Compound & Space group & Case & Method & Result \\
\hline
M'-type LuO$_4$Ta & - & -2.4% (100) biaxial strain & r²SCAN & d$_{max}$ from Ta to its first coordination shell 2.208 angstrom; perpendicular strain ε$_⊥$ along the (100) normal 1.458 % \\
AsBi$_3$Nb$_3$Ta & No. 25 & +2.4% [010] uniaxial strain & r²SCAN & d$_{max}$ from Ta to its first coordination shell 2.856 angstrom; average Poisson strain -0.975 % \\
Au$_5$Ta & No. 12 & +3% (001) biaxial strain & r²SCAN & d$_{max}$ from Ta to its first coordination shell 2.968 angstrom; perpendicular strain ε$_⊥$ along the (001) normal -4.105 % \\
AuTa & No. 67 & under 5 GPa pressure & r²SCAN & d$_{max}$ from Ta to its first coordination shell 3.048 angstrom; relative volume change -2.500 % \\
Ir$_5$Ta & No. 65 & -0.75% (001) biaxial strain & r²SCAN & d$_{max}$ from Ta to its first coordination shell 2.763 angstrom; perpendicular strain ε$_⊥$ along the (001) normal 0.610 % \\
AsNbPTa & No. 25 & -3% (001) biaxial strain & r²SCAN & d$_{max}$ from Ta to its first coordination shell 2.599 angstrom; perpendicular strain ε$_⊥$ along the (001) normal 3.078 % \\
Li$_2$NbO$_6$Ta & No. 38 & +1% (001) biaxial strain & r²SCAN & d$_{max}$ from Ta to its first coordination shell 1.979 angstrom; perpendicular strain ε$_⊥$ along the (001) normal -1.263 % \\
TaPt & Pmma & - & r²SCAN & d$_{max}$ from Ta to its first coordination shell 2.951 angstrom \\
Pd$_2$Ta & No. 63 & -0.8% (001) biaxial strain & GGA-PBEsol & d$_{max}$ from Ta to its first coordination shell 2.790 angstrom; perpendicular strain ε$_⊥$ along the (001) normal 0.790 % \\
wolframite InTaO4 & P2/c & +0.5% uniaxial strain along [010] & r²SCAN & d$_{max}$ from Ta to its first coordination shell 2.130 angstrom; average Poisson strain -0.159 % \\
AlTa$_2$Zn & No. 38 & +2% (001) biaxial strain & r²SCAN & d$_{max}$ from Ta to its first coordination shell 3.067 angstrom; perpendicular strain ε$_⊥$ along the (001) normal -1.542 % \\
TaNbAs4 & Cm & -3% uniaxial strain along [001] & r²SCAN & d$_{max}$ from Ta to its first coordination shell 3.442 angstrom; average Poisson strain 0.682 % \\
SiTa & No. 62 & -0.5% [001] uniaxial strain & r²SCAN & d$_{max}$ from Ta to its first coordination shell 2.683 angstrom; average Poisson strain 0.159 % \\
TaNbP2 & Pmm2 & -0.75% biaxial strain in the (010) plane & r²SCAN & d$_{max}$ from Ta to its first coordination shell 2.534 angstrom; perpendicular strain ε$_⊥$ along the (010) normal 0.610 % \\
C$_3$HfNbTa & No. 44 & -0.5% [100] uniaxial strain & r²SCAN & d$_{max}$ from Ta to its first coordination shell 2.264 angstrom; average Poisson strain 0.108 % \\
TaW5 & Cmmm & -2.4% uniaxial strain along [001] & r²SCAN & d$_{max}$ from Ta to its first coordination shell 2.794 angstrom; average Poisson strain 0.782 % \\
weberite-type La$_3$O$_7$Ta & - & -2% [010] uniaxial strain & r²SCAN & d$_{max}$ from Ta to its first coordination shell 2.005 angstrom; average Poisson strain 0.383 % \\
HfNi$_4$Si$_4$Ta & No. 65 & under 15 GPa pressure & r²SCAN & d$_{max}$ from Ta to its first coordination shell 2.992 angstrom; relative volume change -6.247 % \\
Pd$_5$Ta & No. 65 & - & r²SCAN & d$_{max}$ from Ta to its first coordination shell 2.798 angstrom \\
Ti3TaNb2W3Al3 & Imm2 & -1% biaxial strain in the (001) plane & r²SCAN & d$_{max}$ from Ta to its first coordination shell 2.770 angstrom; perpendicular strain ε$_⊥$ along the (001) normal 1.442 % \\
Ta3P5 & Cmcm & - & r²SCAN & d$_{max}$ from Ta to its first coordination shell 2.542 angstrom \\
SSe$_3$TaW & No. 6 & -1.5% (001) biaxial strain & r2SCAN+D3(BJ) & d$_{max}$ from Ta to its first coordination shell 2.561 angstrom; perpendicular strain ε$_⊥$ along the (001) normal 0.732 % \\
Pt$_2$Ta & No. 71 & under 3 GPa pressure & r²SCAN & d$_{max}$ from Ta to its first coordination shell 2.860 angstrom; relative volume change -1.067 % \\
Mo$_8$NbTaW$_2$ & No. 2 & +1.2% (100) biaxial strain & r²SCAN & d$_{max}$ from Ta to its first coordination shell 2.811 angstrom; perpendicular strain ε$_⊥$ along the (100) normal -1.102 % \\
CrTa$_5$ & No. 12 & -2% [001] uniaxial strain & r²SCAN & d$_{max}$ from Ta to its first coordination shell 3.382 angstrom; average Poisson strain 0.698 % \\